Simulation summary

When SnGe5Se5Te [P2/m] is calculated with SCAN+rVV10, the calculated band gap is 0.00 eV.

When AlB2-type uranium disilicide (+3% biaxial strain parallel to (101̄0)) is calculated with PET-OMat-S (machine-learned potential), the frequency of the lowest Γ-point optical mode (negative values denote imaginary frequencies) is 130.1 1/cm.

When AgCrP₂S₆ (silver chromium thiophosphate) [P2/c, #13] (uniaxial [001] strain of +1.2%) is calculated with HSE06 (remark: not the ground state), the largest single-site spin moment (m_max) is 2.907 μB.

We ran r²SCAN on CsTaAs₂O₈ [C2/m, #12] (-0.5% biaxial strain parallel to (010)) and found that its cell volume per atom is 17.8 Å3/atom.

When Sc₂MnRh₃ [P3̄m1, #164] is calculated with PET-OMat-S (machine-learned potential), the frequency of the lowest Γ-point optical mode (negative values denote imaginary frequencies) is 136.0 1/cm.

When ordered Al₀.₅In₀.₅N [P3m1, #156] is calculated with PBEsol, the incompressibility is 162 GPa.

When Mg4LaGa3 [P4/mmm] is calculated with optB86b-vdW, the electronic density of states near the Fermi level (within about 0.2 eV) is 0.376 states/eV per atom.

As measured, Ni3Fe (Pm-3m) has a = 3.545 Å (AuCu3 I type (L1_2)). When L12 Ni₃Fe [Pm3̄m, #221] is calculated with r²SCAN, the a is 3.514 Å, the ρ_calc is 8.876 g/cm3, the average nearest-neighbor distance is 2.485 Å, the shortest center-to-vertex distance in the Ni coordination polyhedron is 2.485 Å and the maximum first-shell bond length around nickel is 2.485 Å.

When CsCoBr₃ [Pm3̄m, #221] is calculated with PET-OMat-S (machine-learned potential) (remark: not the ground state), the Hill shear modulus is 12.12 GPa, the Hill-averaged Young's modulus is 31.69 GPa, the maximum zone-centre vibrational frequency of the computational cell is 157.2 1/cm and the ν_VRH is 0.307.

We ran GW (G₀W₀@HSE06) on BaSrTi2Sn4O12 [I4mm] (-1% biaxial strain in the (001) plane) and found that its calculated smallest direct gap is 3.700 eV.

We ran r²SCAN on PdCu₂Si [I4̄m2, #119] and found that its electronic density of states near the Fermi level (within about 0.2 eV) is 0.373 states/eV per atom and its E − E(I4/mmm) is -6.70 meV/atom.

We ran PBE+U on Ca₃YCr₄O₁₂ [Pm, #6] and found that its calculated E_g sampled on the k-grid (possibly larger than the full-zone gap, set to 0 when less than 0.1 eV) is 0.00 eV.

When ordered BeGeP₁.₅As₀.₅ [C2, #5] is calculated with LDA (VWN), the calculated smallest direct gap is 1.075 eV.

When BaCa₂ZnSnSiO₈ [P3, #143] is calculated with r²SCAN, the ρ_calc is 4.861 g/cm3, the average nearest-neighbor distance is 1.937 Å, the a is 5.583 Å, the lattice parameter c is 7.058 Å and the mean distance between the zinc site and the 6 closest atoms is 2.113 Å.

We ran PBEsol on TlInF₂ [Amm2, #38] and found that its frequency of the lowest Γ-point optical mode (negative values denote imaginary frequencies) is -72.54 1/cm.

When HAlTeO₅ [C2/c, #15] is calculated with r²SCAN, the electron band mass is 0.48 m_0.